Simulation summary

- F₅SrTl in C2/c: r²SCAN with spin–orbit coupling valence spin splitting 0.00 meV, valence spin splitting coefficient α 0.00 eV Å, conduction spin splitting 0.00 meV, conduction spin splitting coefficient α 0.00 eV Å
- MgSiTeO6 in P-31c: r²SCAN with spin–orbit coupling valence spin splitting 0.00 meV, valence spin splitting coefficient α 0.00 eV Å, conduction spin splitting 0.00 meV, conduction spin splitting coefficient α 0.00 eV Å
- C₁₅H₁₂N₂O₂ in P2₁: r²SCAN with spin–orbit coupling valence spin splitting 0.00 meV, conduction spin splitting 0.00 meV
- Au₂MgO₄ in I4₁/a: r²SCAN with spin–orbit coupling valence spin splitting 0.00 meV, valence spin splitting coefficient α 0.00 eV Å, conduction spin splitting 0.00 meV, conduction spin splitting coefficient α 0.00 eV Å
- CaYIO6 in P-31c: r²SCAN with spin–orbit coupling valence spin splitting 0.00 meV, valence spin splitting coefficient α 0.00 eV Å, conduction spin splitting 0.00 meV, conduction spin splitting coefficient α 0.00 eV Å
- F₆GaTa in Fm3̄m: r²SCAN with spin–orbit coupling valence spin splitting 0.00 meV, valence spin splitting coefficient α 0.00 eV Å, conduction split off energy 0.46 eV, conduction spin splitting 0.00 meV, conduction spin splitting coefficient α 0.00 eV Å
- CaCd₃Cl₁₂Rb₄ in Im3̄m: r²SCAN with spin–orbit coupling valence spin splitting 0.00 meV, valence spin splitting coefficient α 0.00 eV Å, conduction spin splitting 0.00 meV, conduction spin splitting coefficient α 0.00 eV Å
- RbSH in P21/m: r²SCAN with spin–orbit coupling valence spin splitting 0.00 meV, valence spin splitting coefficient α 0.00 eV Å, conduction spin splitting 0.00 meV, conduction spin splitting coefficient α 0.00 eV Å